| Compound | Symmetry | Case | Method | Remark | Result |
|---|---|---|---|---|---|
| CeZr5N8 | Pmn21 | - | r2SCAN | - | net magnetic moment 0.00 μB/atom |
| Cu4Ga3AlTe8 | P-4 | (111) surface | r2SCAN+rVV10 | may be polar | surface energy 0.62 J/m2 |
| Cd4S7 | R3, #146 | - | r2SCAN | - | binding energy of a hydrogen-like donor 79.8 meV; orbital radius of a hydrogen-like donor 7.9 Å; static permittivity that screens a point charge 11.7 |
| Al4Cr3Te10 | R3m | - | r2SCAN+rVV10 | the magnetic order is undecided | net magnetic moment 0.59 μB/atom |